DFT results

| Crystal | Space group | Case | Theory | Remark | Result |
|---|---|---|---|---|---|
| Mo2Si | I4/mcm | - | LDA | - | lowest ω<sub>opt</sub>(Γ) (< 0 if imaginary) 148.3 1/cm |
| SnO<sub>2</sub> (tin(IV) oxide) | Pbca, No. 61 | - | rigid-ion Morse (force field) | doubtful: this method may have relaxed the cell to another structure than the given one | lowest ω<sub>opt</sub>(Γ) (< 0 if imaginary) 76.03 1/cm |
| Heusler TiPd<sub>2</sub>Sn | Fm-3m, No. 225 | - | PBEsol | - | lowest ω<sub>opt</sub>(Γ) (< 0 if imaginary) 89.59 1/cm |
| KZrNO5 | C2/c | - | PBEsol | - | lowest ω<sub>opt</sub>(Γ) (< 0 if imaginary) -197.6 1/cm; ⟨ε<sub>∞</sub>⟩ 4.065; directionally averaged long-wavelength refractive index 2.016 |
| Ti4C5 | I4/m | - | PBEsol | - | lowest ω<sub>opt</sub>(Γ) (< 0 if imaginary) 275.4 1/cm |
| ScCo<sub>4</sub>Zn | F-43m, No. 216 | +4.5% [111] uniaxial strain | PET-OMat-S (machine-learned potential) | - | lowest ω<sub>opt</sub>(Γ) (< 0 if imaginary) 110.1 1/cm |
| VMo | Imma, No. 74 | - | r2SCAN | - | lowest ω<sub>opt</sub>(Γ) (< 0 if imaginary) 201.0 1/cm; electron-phonon interaction constant lambda 0.324; 300 K electron mean free path 9.855 nm |
| Ba3FeBi2O9 | P-3m1 | - | PBEsol | - | lowest ω<sub>opt</sub>(Γ) (< 0 if imaginary) 32.37 1/cm |